{"compound": "CB4Cl6O", "space_group": "R3m", "system": "0.5 GPa", "method": "HSE06+D3", "dilatation ΔV/V [%]": -6.531}
{"compound": "AlGa3S4I4", "space_group": "Cm", "method": "EV93", "remark": "doubtful", "electron effective mass m* [mₑ]": 0.50}
{"compound": "Ti2ZnGa", "space_group": "P4/mmm", "system": "+3.6% biaxial strain parallel to (001), zero out-of-plane strain", "method": "AM05", "DOS near E_F (about ±0.2 eV) [states/eV per atom]": 0.957, "strain-induced change in total energy [meV/atom]": 29.46, "direction-averaged in-plane stress σ_ip (positive for tension) [GPa]": 8.141}
{"compound": "CSe2", "space_group": "Cmce", "system": "4 GPa", "method": "TASK", "calculated smallest direct gap [eV]": 2.038}
{"compound": "CrSi2", "space_group": "P4/mmm", "measured": "CrSi2 (P6222): formation enthalpy = -77.4 kJ/mol, or -0.2674 eV/atom (298.15 K)", "method": "MACE-MPA-0 (machine-learned potential)", "remark": "not the ground state", "formation energy from the elements [eV/atom]": -0.15}
{"compound": "AuCuPdSn", "space_group": "Ama2", "method": "PET-OMat-S (machine-learned potential)", "G_VRH [GPa]": 20.85, "modulus of elasticity (Hill average) [GPa]": 58.99, "Poisson's ratio ν_H in the Hill approximation": 0.415, "longitudinal wave velocity of the polycrystalline aggregate [km/s]": 3.456, "aggregate shear-wave velocity V_S [km/s]": 1.319, "Debye temperature derived from elastic moduli [K]": 173.8}
{"compound": "Zr2PtNiSi2", "space_group": "R3m", "method": "mBEEF", "electron effective mass m* [mₑ]": 1.45}
{"compound": "ordered Ir2Si0.5Ge0.5", "space_group": "Pmn2_1", "method": "DFT-r2SCAN", "maximum first-shell Si–neighbour separation r_max [Å]": 2.525}
{"compound": "RuRh", "space_group": "P-3m1", "method": "DFT-PBEsol", "cell volume per atom [Å³ per atom]": 13.4}
{"compound": "Rh2Ga2Sn", "space_group": "P-3m1", "method": "DFT (LDA)", "calculated band gap [eV]": 0.00}
{"compound": "γ′-Co4N", "system": "12 GPa", "method": "WC", "net magnetization [Bohr magnetons per atom]": 1.21}
{"compound": "Ni2Cu", "space_group": "P-3m1", "method": "revTPSS", "net magnetization [Bohr magnetons per atom]": 0.32}
{"compound": "Ta12Os3Ir", "space_group": "I4/mmm", "method": "DFT-r2SCAN", "calculated density [g/cm^3]": 17.95, "average distance from each atom to its closest neighbor [Å]": 2.789, "lattice parameter a [Å]": 6.437, "length of lattice vector c [Å]": 13.10, "mean Ir-site bond distance (CN = 8) [Å]": 2.791}
{"compound": "Al2In2NPAs2", "space_group": "Amm2", "method": "PET-OMAD-S (machine-learned potential)", "cell volume per atom [Å³ per atom]": 21.2}
{"compound": "Cu3Au-type Ni3Sn", "method": "SevenNet-l3i5 (machine-learned potential)", "G_VRH [GPa]": 59.21, "modulus of elasticity (Hill average) [GPa]": 158.4, "C11 [GPa]": 218.0, "C12 [GPa]": 134.8, "C44 [GPa]": 75.01, "Poisson's ratio ν_H in the Hill approximation": 0.338}
{"compound": "MAX-phase Mo2GaC", "system": "[1-100], [11-20] shear strain component = +2.25%", "method": "mBEEF", "DOS near E_F (about ±0.2 eV) [states/eV per atom]": 0.535}